Simulation summary

PET-MAD-S 1.6 (machine-learned potential) run on Al5PAs4 (Imm2) (remark: without LO-TO splitting) finished: highest-frequency Γ mode without LO–TO splitting = 423 cm⁻¹
r²SCAN+D3(BJ) run on ordered SnSe1.75S0.25 (P3m1) finished: directional harmonic mean hole mass ⟨1/mh*⟩⁻¹ = 0.597 m₀, highest phonon frequency at q = 0 for the cell used in the calculation = 289.1 cm⁻¹, SnS2–SnSe2 mixing energy (P-3m1 endmembers as reference) = 3.301 meV/atom
PBE run on WVS2Se2 (P-6m2), P-for-Se substitution, site fraction 1/8 (remark: doubtful) finished: total spin moment ms of the cell = 2.555 μ_B
PBE0@PBE run on Sr2MgH6 (P-3m1), (10-10)-oriented surface, 4.7 Å thick film finished: calculated minimum direct band gap = 2.687 eV
MACE-MPA-0 (machine-learned potential) run on CdHgZnTe3 (Imm2) (remark: without LO-TO splitting) finished: highest-frequency Γ mode without LO–TO splitting = 157 cm⁻¹
HSE06 run on C, Si substituting for C in a sheet, 5.56% Si (remark: doubtful: the k-mesh, or the interpolation on it, may be too coarse) finished: IP = 4.3 eV
MACE-MPA-0 (machine-learned potential) run on CaMn2Ge2 (I4/mmm), (100)-oriented surface, 7.9 Å thick film finished: surface formation energy = 1.2 J m-2
PBEsol run on BaPbSn2F8, nanosheet finished: calculated width of the largest electronic gap close to EF = 4.360 eV, calculated highest occupied to lowest unoccupied eigenvalue gap = 4.360 eV
PBE run on KNa2Nb3O9 (P3m1) (remark: doubtful) finished: directional harmonic mean hole mass ⟨1/mh*⟩⁻¹ = 1.671 m₀
PBEsol run on BAlAsSb (R3m), (11-20)-oriented surface, 5.8 Å thick film (remark: doubtful: it includes the strain energy of another functional's geometry) finished: surface formation energy = 0.9 J m-2
MACE-MPA-0+D3(BJ) (machine-learned potential) run on Li2NbBiO6 (R-3) finished: lowest q = 0 optical phonon frequency ν_opt (minus sign if imaginary) = 119.0 cm⁻¹
PBEsol run on YScInN3 (I4mm) (remark: without LO-TO splitting) finished: highest-frequency Γ mode without LO–TO splitting = 577 cm⁻¹
PBEsol run on NiCu3 (C2/m), (010)-oriented surface, 7.5 Å thick film finished: mean nearest-neighbour (NN) spacing = 2.424 Å, slab thickness between the outermost nuclei = 6.151 Å, shortest interatomic distance = 2.355 Å
PBEsol run on InGa2Al2As5 (R3m) finished: unit-cell parameter a = 4.076 Å, lattice parameter c = 49.99 Å, ρ = 4.730 g/cm^3, mean nearest-neighbour (NN) spacing = 2.475 Å, shortest interatomic distance = 2.451 Å
SevenNet-0 (machine-learned potential) run on Pb4SnS2Se3 (R-3m) finished: volume per atom = 28 Å^3/atom
PET-OMAD-S (machine-learned potential) run on La3TeS2 (I4/mmm) finished: elastic stiffness c44 = 1.14 GPa, highest phonon frequency at q = 0 for the cell used in the calculation = 233.6 cm⁻¹, νH = 0.374, aggregate compressional wave velocity VP = 3.608 km/s, speed of sound (shear waves, polycrystal) = 1.618 km/s, θD from elastic constants = 180.3 K
HSE06 run on TiPtSe2Te2, nanosheet (remark: doubtful) finished: IP = 5.1 eV
LDA run on ilmenite-type LiNbO3, (0001)-oriented surface, 18.5 Å thick film finished: IP = 7.0 eV
PBEsol run on Ta2VC3 (Immm), (010) surface, 6.5 Å film finished: E_vac − EF = 3.7 eV
r2SCAN run on ThNiIn (P-62m), (10-10)-oriented surface, 6.3 Å thick film finished: E_vac − EF = 3.0 eV
PBE run on Ru, (11-20)-oriented surface, 5.4 Å thick film finished: E_vac − EF = 4.5 eV; vs lab value: Ru (hcp, P63/mmc): work function 4.71 eV (298 K)
PBE run on AlB2P3 (P3m1), (11-20)-oriented surface, 8.5 Å thick film finished: calculated minimum direct band gap = 0.816 eV
SevenNet-0 (machine-learned potential) run on MgHgSe2 (R3m), (11-20) surface, 6.4 Å film finished: surface formation energy = 0.3 J m-2
LDA run on La2FeAlO6 (R-3), neutral Al vacancy, 40-atom cell, from the pure elements (remark: doubtful: it includes the strain energy of another functional's geometry) finished: defect formation enthalpy ΔHf = 6.9 eV
LDA run on CdI2-type MgI2 (P-3m1), sheet, 4 layers finished: electron affinity (EA) = 3.0 eV
PBE+D3(BJ) run on α-HgI2 (P42/nmc), sheet, 1 layer (remark: doubtful) finished: directional harmonic mean hole mass ⟨1/mh*⟩⁻¹ = 0.810 m₀
PBE run on TaGe2 (P6_222), (0001)-oriented surface, 13.5 Å thick film finished: calculated energy band gap = 0.0 eV; vs lab value: bulk TaGe2 (C40, P6222): band gap 0 eV (a metal, no gap)
LDA run on SrMgScCd, (110) film, about 8 Å thick, with Ba for the outermost Sr finished: density of states N(E) averaged over approximately EF ± 0.2 eV = 1.047 states/eV per atom
SCAN run on HfZrSi2O8 (I-4m2) finished: volume per atom = 11 Å^3/atom
PBEsol run on MgCd3ZnTe5 (R3m), (11-20)-oriented surface, 4.5 Å thick film finished: IP = 5.5 eV
optB86b-vdW run on ZrSe3 (P2_1/m), nanosheet, N = 2 layers (remark: doubtful) finished: density of states N(E) averaged over approximately EF ± 0.2 eV = 0.100 states/eV per atom
LDA run on beta-GaAlO3, (100)-oriented surface, 11.7 Å thick film (remark: doubtful: it includes the strain energy of another functional's geometry) finished: surface formation energy = 1.0 J m-2